First-principles data

monoclinic CuRh5 (C2/m), (0 1 0)-oriented surface, film 7.5 angstroms in thickness | r2SCAN meta-GGA | electronic density of states near the Fermi level (within about 0.2 eV): 1.665 states/eV per atom
CrLiSe2, film, in (11-20) orientation,, t_film ≈ 7 Å, surface ∥ parent {110}_cubic, outermost Li → K | HSEsol (remark: doubtful: this k-mesh is coarse for a metal) | work function Φ: 3.24 eV
triclinic YNa2KBr5Cl (P1) | r2SCAN meta-GGA | atomic volume: 32.2 Å3/atom
orthorhombic Co2FeGe2 (Pmma) | AM05+SOC | electronic density of states near the Fermi level (within about 0.4 eV): 0.905 states/eV per atom | max. atomic spin moment m_s: 2.177 μB | maximum magnitude of the site-projected orbital moment: 0.049 μB
Rh4Ni3PtGe4 (P-43m) | r2SCAN meta-GGA | atomic volume: 14.8 Å3/atom
trigonal Sc2S3 (scandium(III) sulfide) (P-3m1), two-dimensional crystal, 3L | DFT-LDA | E_vac − E_CBM: 5.37 eV
monoclinic Al2Ti6PN (C2/m) | SevenNet-0 (machine-learned potential) | ΔE_f: -0.82 eV atom⁻¹
cubic IrRaNaH6 (F-43m) | DFT (PBEsol) | VRH Poisson's ratio: 0.365 | v_L (polycrystal): 2.831 km s⁻¹ | polycrystalline transverse sound velocity: 1.303 km s⁻¹ | Θ_D (elastic): 182.9 K
Pt4S2Se3Te3, Te-site Sb (site 1 of 3) in a sheet, 1 in every 6 substituted | HSE06+D3(BJ) (remark: doubtful: it includes the strain energy of another functional's geometry) | energy of substitution: -0.05 eV
LiFePb2O6, (010) film, about 8 Å thick (on the ordered crystal's own axes), with Zr for the outermost Pb | r2SCAN meta-GGA | work function Φ: 5.13 eV
InGa3As2Sb2 (C2), Al substituting for In, 1 in 4 | HSE06 hybrid DFT | lattice parameter along the a axis: 13.32 Å | b-axis lattice constant: 5.998 Å | unit cell dimension c: 6.000 Å | average distance from the dopant site to its 4 nearest neighbors: 2.587 Å | per-atom volume change ΔV/V_0: -1.223 %
orthorhombic Mo5W6Nb (Immm), neutral H in an interstitial position, 24-atom supercell | HSE06 hybrid DFT | electronic density of states near the Fermi level (within about 0.4 eV): 0.344 states/eV per atom
MnCo4Pd (P2/m), (110) surface, 4.4 Å film | DFT (PBEsol) | mean distance to the closest neighbouring atom: 2.403 Å | slab thickness d between the centres of the outermost atoms: 2.978 Å | closest atom–atom distance: 2.338 Å
triclinic Bi2TeSe3Cl8 (P1) | r2SCAN+D3(BJ) | hole eff. mass (directional harmonic avg.): 1.532 m₀ | energy relative to the composition-weighted average of BiTe2Cl4 and BiSe2Cl4 in their P-1 forms: -12.37 meV atom⁻¹
tetragonal Bi4SnSc5 (I4/m), Bi-site As, 1 in every 12 substituted | PET-OMAD-S (machine-learned potential) | energy of substitution: -1.15 eV
zincblende cadmium telluride (F-43m), Cd-site Nb, doped with 12.5% niobium | WC | M_tot per cell: 2.926 μB | max. atomic spin moment m_s: 1.631 μB
rhombohedral ordered ZnS0.125Te0.875 (R3m), neutral Te vacancy (site 4 of 7), 48-atom supercell, referenced to the pure elements | DFT (PBEsol) (remark: doubtful: the cells may differ in a second way, such as a distortion that only some of them made, so their differences needn't come from the stated change) | formation energy E_f: 3.09 eV
orthorhombic AlIn2Sb3 (Pmmn), (0 1 0)-oriented surface, film 11.7 angstroms in thickness | r2SCAN-L (remark: doubtful) | electronic density of states near the Fermi level (within about 0.2 eV): 0.336 states/eV per atom
SrMgGa4 (P6/mmm), (11-20) surface, 9.1 Å film | SevenNet-0 (machine-learned potential) | E_surf: 0.48 J/m^2
NbPt12Al3 (P4/mmm), neutral Pt vacancy (site 4 of 5), 32-atom cell | HISS | electronic density of states near the Fermi level (within about 0.4 eV): 0.336 states/eV per atom
B2 RuTi | DFT (PBEsol) | electronic density of states near the Fermi level (within about 0.4 eV): 0.291 states/eV per atom
orthorhombic SnAu (Pnma), (1 0 0)-oriented surface, film 13.0 angstroms in thickness | TM (remark: doubtful: it includes the strain energy of another functional's geometry) | E_surf: 0.87 J/m^2
orthorhombic PtCo5Mn6 (Immm), (0 0 1)-oriented surface, film 18.2 angstroms in thickness | r2SCAN meta-GGA | electronic density of states near the Fermi level (within about 0.2 eV): 0.675 states/eV per atom | spin polarisation of the electronic states near the Fermi level: 57.10 % | max. atomic spin moment m_s: 3.833 μB
Ga4Al4TeSe3S4 (P3m1) | HSE06+D3 | crystal density: 3.731 g cm⁻³ | mean distance to the closest neighbouring atom: 2.400 Å | lattice parameter along the a axis: 7.415 Å | unit cell dimension c: 8.221 Å | average nearest-neighbor distance around Te (CN = 3): 2.601 Å | average nearest-neighbor distance around Se (CN = 3): 2.439 Å
orthorhombic Ga2InZn9Ca3 (Fmm2) | r2SCAN meta-GGA | atomic volume: 19.4 Å3/atom
tetragonal CuPd3Pt2 (P4/mmm), (1 1 0)-oriented surface, film 3.9 angstroms in thickness | r2SCAN+SOC (remark: doubtful) | electronic density of states near the Fermi level (within about 0.2 eV): 1.278 states/eV per atom
trigonal IrLiCs2Br6 (P-3m1) | DFT (PBEsol) (remark: doubtful) | hole eff. mass (directional harmonic avg.): 2.103 m₀
monoclinic ordered SbSe0.5S1.5 (Cm) | r2SCAN+D3(BJ) | atomic volume: 24.7 Å3/atom
Pd2ThGe2, film, in (100) orientation,, t ≈ 8 Å, outermost Ge atoms replaced with Sn | DFT (PBEsol) | electronic density of states near the Fermi level (within about 0.2 eV): 0.635 states/eV per atom
half-Heusler BiPdGd, (1 1 0)-oriented surface, film 11.8 angstroms in thickness | MACE-MPA-0 (machine-learned potential) | E_surf: 0.95 J/m^2
rhombohedral VSe2H (R3m) | rVV10 | ΔE_f: -0.47 eV atom⁻¹
Co3PtAl4 (P4/mmm) | r2SCAN meta-GGA | lattice parameter along the a axis: 3.976 Å | unit cell dimension c: 6.115 Å